crystal & case & theory & mean density of states in a window of roughly ±0.2 eV centred on EF [states/eV per atom] \\
\hline
Au₅Pd₄ & (001) slab, about 12 Å thick ({100} on the underlying cubic axes) & DFT-PBEsol & 0.721 \\